First-principles data

crystal & symmetry & system & method & specific surface energy [J m⁻²] \\
\hline
TaVH & Cm & (010) surface, 8.1 Å film & PBEsol & 2.87 \\